{"formula": "Cu(111) (clean surface)", "case": "surface Cu atom (bonded to 9 Cu, and to I of the adsorbate; level with the adsorbate-free surface's top heavy atom; one of 2 alike) beside intact adsorbed CH3I, at a coverage of 1.14/nm²", "xc": "RPBE ΔSCF on r2SCAN+rVV10 geometries", "remark": "its lab check passed, but had no case like this", "Cu 2p3/2 binding energy (referenced to the Fermi level, calibrated to one measured line) [eV]": 932.69, "Cu 2p3/2 chemical shift referenced to the substrate's own Cu 2p3/2 line [eV]": -0.12}